Calculated properties

At the HSE06 hybrid DFT level, a silicon vacancy near the interface between SiO2 and Si0.75Ge0.25(110) strained to the Si lattice (0.8 Å from interface 1 on the Si0.75Ge0.25 side, at a site with 1 O and 3 Si nearest neighbours) (remark: one site in one model; one charge is only metastable; includes a wider rearrangement of the stack; a charge may be bound only by the small cell; this method missed its lab check) shows a thermodynamic charge transition level ε(+1/0) referenced to the Si0.75Ge0.25 valence band maximum of -0.08 eV, a thermodynamic transition level (+1/0), energy below the conduction band edge of Si0.75Ge0.25 of 0.97 eV, a (+1/0) charge transition level above the a-SiO2 VBM of 3.73 eV and a trap depth below the conduction band of amorphous SiO2, +1/0 transition of 3.74 eV. According to PBEsol ΔSCF on r2SCAN+rVV10 geometries, a Zn atom (bonded to 2 C, and to O of the surface) of intact adsorbed ZnEt2 on hydroxylated MgO(111), with 13.1 bridging OH per nm² (coverage 1.09 per nm²) (remark: not checked against measurements) has a Zn 2p3/2 XPS shift relative to Zn bonded to 2 C in diethylzinc vapor of -3.72 eV. According to DFT (PBEsol), the surface step with line direction [1-12] on the (110) plane of Rh (Fm-3m) (8-fold coordinated Rh atom (neighbors within 3.20 Å) on the stepped (7 5 -1) surface with 6.5 Å wide terraces and unreconstructed single-layer steps) has an outward relaxation perpendicular to the vicinal surface relative to the bulk-terminated position of -0.08 Å, an average bond length change relative to bulk of -1.4 % and a centre of gravity of the occupied d states referenced to the Fermi energy of -2.52 eV. According to harmonic transition-state theory on optB88-vdW//rev-vdW-DF2, Ru(C2H5)F4* + H* → RuF4* + C2H6* on RuAl(110) (Al/Ru termination) (remark: the same calculation in rev-vdW-DF2 missed its lab check on barriers; only an estimate, as no saddle converged) has a 200 °C forward rate constant per site at unit coverages, log10(k/s⁻¹) of -6.4, a 300 °C forward rate constant per site at unit coverages, log10(k/s⁻¹) of -2.8, a 400 °C forward rate constant per site at unit coverages, log10(k/s⁻¹) of -0.3 and a log₁₀(k_−1/s⁻¹), reverse step, per site with θ = 1 for each reacting adsorbate, T = 300 °C of -5.1.